Formula & Space group & System & Theory & Surface energy [J m-2] \\
\hline
Sr2VN3 & C2/c, No. 15 & (001)-oriented surface, d_slab = 6.1 Å & DFT (r2SCAN) & 1.05 \\
Y2C & Fd-3m & (001) surface, 5.1 Å film & MACE-MPA-0 (machine-learned potential) & 0.90 \\